According to DFT (PBEsol), triclinic InAlGa₂P₂Sb₂ (P1) has a me* of 0.07 m0.

At the r2SCAN+rVV10 level, substitutional bismuth on the lead site in monoclinic SrPb₂Te₃ (C2/m) (substitution level 1/10) (remark: doubtful) shows a substitution energy E_sub of 1.37 eV.

At the r2SCAN+D3(BJ) level, hexagonal YSeF (P6₃/mmc) shows a computed band gap of 2.23 eV.

At the SevenNet-0 (machine-learned potential) level, substitutional oxygen on the sulfur site (site 2 of 3) in trigonal In₆TeS₃Se₂ (P3m1) (substitution level 1/9) (remark: doubtful: it includes the strain energy of another functional's geometry) shows a substitution energy E_sub of -0.54 eV.

At the DFT (r2SCAN) level, a (010) slab of monoclinic YHOSe (P2₁/m) (film 9.9 angstroms in thickness) shows a VBM depth below vacuum of 5.03 eV.

At the PET-OMAD-S (machine-learned potential) level, orthorhombic HfW₂TiO₈ (Imm2) shows an average volume per atom of 11.3 Å3/atom.

At the PET-OMAD-S+D3(BJ) (machine-learned potential) level, a (110) slab of cubic LiZrPtGa (F4̄3m) (film 6.7 angstroms in thickness) shows a specific surface energy of 2.34 J/m^2.

According to DFT (r2SCAN), monoclinic NbCrTe₅ (P2₁/m) has a bulk elastic modulus of 22 GPa.

According to DFT (r2SCAN), a neutral palladium monovacancy in tetragonal PdAl₅ (I4/mcm) (supercell of 48 atoms, under aluminum-rich conditions) has a ΔEf of 1.45 eV.

At the DFT (r2SCAN) level, rhombohedral MgLaPdAg (R3m) shows a formation energy per atom of -0.53 eV/atom.

At the DFT (r2SCAN) level, the (101) surface of AgAl4 (I4/mmm) (8.5 Å film) (remark: doubtful) shows a DOS near EF (about ±0.2 eV) of 0.328 states/eV per atom.

According to DFT (PBEsol), In substituting for Mg in karrooite (MgTi2O5) (Cmcm) (1 in 6) has a substitution energy E_sub of 3.81 eV.